Simulation summary

r²SCAN predicts that TiSi₂ (titanium disilicide) (Fddd) (C54 phase, lattice parameters b < a < c, loaded normal to the (001) planes, cell laterally clamped) has a longitudinal modulus (at small strain) of 440 GPa. r²SCAN gives CoSi2 (Fm-3m) (fluorite-type structure, in uniaxial strain normal to (110), lateral lattice held) a longitudinal modulus (at small strain) of 319 GPa. r²SCAN predicts that MoSi₂ (molybdenum disilicide) (I4/mmm) (C11b structure, uniaxial strain perpendicular to (001), in-plane lattice parameters fixed) has a longitudinal modulus (at small strain) of 539 GPa. r²SCAN predicts that Si (silicon) (Fd3̄m) (under uniaxial strain perpendicular to (100), in-plane lattice parameters fixed) has a longitudinal modulus (at small strain) of 169 GPa. r²SCAN predicts that Ta (tantalum) (Im3̄m) (under uniaxial strain perpendicular to (110), in-plane lattice parameters fixed) has a longitudinal modulus (at small strain) of 295 GPa. r²SCAN predicts that Al (aluminum) (Fm3̄m) (under uniaxial strain perpendicular to (100), in-plane lattice parameters fixed) has a longitudinal modulus (at small strain) of 144 GPa. r²SCAN gives Ga₂O₃ (gallium oxide) (C2/m) (prototype: β-Ga2O3, cell: b < c < a, beta = 104°, uniaxial strain ⊥ (001), lateral cell vectors fixed) a longitudinal modulus (at small strain) of 356 GPa. r²SCAN predicts that Cu (copper) (Fm3̄m) (under uniaxial strain perpendicular to (110), in-plane lattice parameters fixed) has a longitudinal modulus (at small strain) of 264 GPa. r²SCAN predicts that Ge (germanium) (Fd3̄m) (under uniaxial strain perpendicular to (110), in-plane lattice parameters fixed) has a longitudinal modulus (at small strain) of 151 GPa.